Calculated properties

[HSE03] (11-20) HgCdSSe surface [R3m], 6.4 Å thick: calculated lowest direct bandgap = 1.813 eV
[HSE06@PBE] Zn2STe [P3m1], (11-20) surface, 6.1 Å film: electron affinity = 3.20 eV